Computed values

[r²SCAN] Ge in Fd-3m, ordered alloy with P on 1 of 16 Ge sites, neutral Ge15P cell of symmetry F-43m, in shear on (111) along [11-2], other stresses relaxed: length of the most stretched Ge–Ge bond at 38.5% shear strain = 2.564 Å, length of the most stretched Ge–Ge bond at 42% shear strain = 2.579 Å, length of the most stretched Ge–Ge bond at 45.5% shear strain = 2.589 Å